We ran PBEsol on the edge dislocation with Burgers vector 1/2⟨110⟩ in Cu (space group No. 225) (b = 1/2⟨110⟩, line direction ⟨112⟩, slip plane (111), periodic dislocation dipole, core separation 22 Å) (remark: not checked against measurements; includes a splitting whose width the cell sets) and found that its core energy (core radius b) is 0.075 eV/Å.